Calculated properties

MACE-MPA-0 (machine-learned potential) predicts that orthorhombic GaTlPAs (Pmm2) (-0.75% isotropic strain within the (001) plane) (remark: without LO-TO splitting) has a highest optical phonon frequency at Γ of 289 1/cm. rVV10 gives trigonal GeIn₃SbS₇ (P3m1) a hole effective mass (harmonic mean over directions) of 0.761 m_0. PET-OMat-S (machine-learned potential) gives trigonal ordered Cs₀.₅K₀.₅Br (P3̄m1) an elastic stiffness coefficient c44 of 7.12 GPa. SevenNet-0 (machine-learned potential) gives hexagonal intermetallic NbFe₆Sn₆ (P6/mmm) a compression modulus of 112 GPa. DFT (PBEsol) predicts that tetragonal zirconium oxide (P4₂/nmc) has an elastic stiffness coefficient c12 of 223.9 GPa, an elastic stiffness coefficient c13 of 64.79 GPa and an elastic stiffness coefficient c44 of 31.73 GPa. DFT (PBE) predicts that tetragonal yttrium nickel borocarbide (I4/mmm) (remark: doubtful: it includes the strain energy of another functional's geometry) has an E_f of -0.52 eV per atom. r2SCAN meta-GGA predicts that PtCo2Ni (P3m1) has a net magnetic moment μ of 1.20 μ_B/atom. SevenNet-l3i5 (machine-learned potential) gives monoclinic ordered PtGe₀.₁₂₅Si₀.₈₇₅ (Pm) a lowest optical phonon frequency at Γ (imaginary shown as negative) of -39.24 1/cm.